Simulation summary

At the HSE level, Ir5Ni (space group P4/mmm) shows a density of states within about 0.4 eV of the Fermi level of 0.688 states/eV per atom.